- orthorhombic PuOsB₄ in Cmmm, #65: PBEsol (remark: not the ground state) energy of formation -0.6 eV/atom
- BaPdO3 in P63mc: r2SCAN energy of formation -1.7 eV/atom
- rhombohedral Mg₃ZnC₄N₈ in R3̄m, #166: PBEsol energy of formation -0.5 eV/atom
- orthorhombic Ca₇MgC₁₆ in Fmmm, #69: LDA (remark: doubtful: it includes the strain energy of another functional's geometry) energy of formation 0.2 eV/atom
- trigonal FeCo₃Pd₂ in P3̄m1, #164: HSE06 (remark: doubtful: it includes the strain energy of another functional's geometry) energy of formation -0.1 eV/atom
- CaPdPtGe2 in P4/nmm: PBEsol energy of formation -0.8 eV/atom
- tetragonal ScAsS in P4/nmm, #129: PET-OMat-S (machine-learned potential) energy of formation -1.3 eV/atom
- Pd8AgZn2 in C2/m: r2SCAN+SOC (remark: doubtful: it includes the strain energy of another functional's geometry) energy of formation -0.3 eV/atom